Simulation summary

gas-phase dissociation norbornadiene → C7H7 (SMILES C1=CC2C=C[C]1C2) + H, parent molecule: bicyclo[2.2.1]hepta-2,5-diene by ωB97M-V//ωB97X-D3(BJ) (remark: not checked against measurements) -> bond dissociation energy at 0 K 4.67 eV
otherwise H-terminated Si(110), band of the bend of SiH bonded to three Si (the higher in wavenumber of 2 such; one mode per cell) at the reacting site after the step Si2H5* → SiH* + SiH4(g) (at two bonded surface atoms (Si-Si2H5 and Si-H)), simulation cell of 1.3 nm² by DFT (PBEsol) (remark: not checked against measurements; the product may have lower forms; rough, from few k-points) -> infrared intensity (per cell, summed over both in-plane directions) 370 km/mol